First-principles data

crystal, symmetry, theory, n-type doping limit below the conduction-band bottom [eV], p-type doping limit above the valence-band top [eV]
InZn3CuS5, No. 1, "the study of doping limits (r2SCAN, against HSE06's band edges)", 0.637, 0.52